With r2SCAN, we obtain for the (10-10) face of TbIrIn (space group P-62m) (top layer Tb, then Ir) a surface energy of 1.37 J/m².
With r2SCAN+rVV10, we obtain for the (211) surface of α-CsCl (space group Pm-3m) (ending in CsCl over CsCl) a surface energy of 0.29 J/m².
With r2SCAN+rVV10, we obtain for the (11-20) face of MgZnSe<sub>2</sub> (space group P3m1) (top layer MgZnSe<sub>2</sub>, then MgZnSe<sub>2</sub>) a surface energy of 0.53 J/m².
With r2SCAN, we obtain for the (110) face of YBi<sub>12</sub>O<sub>20</sub> (space group I23) (top layer Bi, then 2 O) a surface energy of 0.42 J/m².
Calculations on the (110) face of BaIr<sub>2</sub>Si<sub>2</sub> (space group P2<sub>1</sub>/c) (top layer Ba, then BaSi) with r2SCAN yield a surface energy of 1.10 J/m².
With r2SCAN+rVV10, we obtain for the (001) face of α-mercury diiodide (top layer I, then Hg) a surface energy of 0.12 J/m².
With r2SCAN, we obtain for the (10-11) face of Ca<sub>2</sub>Pd<sub>3</sub>Ge (space group R-3m) (top layer half a plane of Pd, then Ca) a surface energy of 1.09 J/m².
Calculations on the (001) face of Sr<sub>4</sub>In<sub>2</sub>N (space group I4<sub>1</sub>/amd) (top layer In, then Sr) with r2SCAN yield a surface energy of 0.69 J/m².
With r2SCAN, we obtain for the (001) face of La<sub>2</sub>AgSn<sub>2</sub> (space group C2/m) (top layer La, then Sn) a surface energy of 0.84 J/m².
With r2SCAN, we obtain for the (110) face of SmZn (space group Pm-3m) (top layer SmZn, then SmZn) a surface energy of 1.01 J/m².
Calculations on the (0001) surface of ThAu2 (space group P6/mmm) (ending in half a plane of Au over Th) with r2SCAN yield a surface energy of 1.17 J/m².
Calculations on the (010) surface of Zr5NbC5 (space group C2/m) (ending in Zr5NbC5 over Zr5NbC5) with r2SCAN yield a surface energy of 1.58 J/m².
With r2SCAN, we obtain for the (001) face of NdMnGeH (space group P4/nmm) (top layer half a plane of H, then Nd) a surface energy of 1.28 J/m².
Calculations on the (01-12) face of NiRhF<sub>6</sub> (space group R-3) (top layer half a plane of F, then 2 F and NiRh) with r2SCAN yield a surface energy of 0.46 J/m².
Calculations on the (100) surface of Cu2CdGeTe2Se2 (space group C2) (ending in half a plane of Cu over TeSe) with r2SCAN+rVV10 yield a surface energy of 0.43 J/m².
With r2SCAN, we obtain for the (100) face of Rb<sub>2</sub>PdH<sub>4</sub> (space group P4<sub>2</sub>/mnm) (top layer H, then Rb<sub>2</sub>PdH<sub>2</sub>) a surface energy of 0.21 J/m².